With GGA-PBEsol, we obtain for the (010) surface plane of Al1 O6 Sc1 Y2 [P2₁/c, No. 14] (d_slab = 11.1 Å) a γ_surf of 1.41 J/m^2. With optB88-vdW, we obtain for the (10-10) surface of MnIr3Al2 [P-3m1] (3.7 Å film) (remark: doubtful: it includes the strain energy of another functional's geometry) a γ_surf of 2.69 J/m^2. With LDA, we obtain for the (11-20) surface plane of C2 In1 P1 Ti4 [P-6m2, No. 187] (d_slab = 7.8 Å) (remark: doubtful: it includes the strain energy of another functional's geometry) a γ_surf of 2.54 J/m^2. Calculations on the (101) surface plane of cobalt distannide (CoSn₂) [I4/mcm, No. 140] (d_slab = 10.2 Å) with r2SCAN+rVV10 (remark: doubtful: it includes the strain energy of another functional's geometry) yield a γ_surf of 1.03 J/m^2.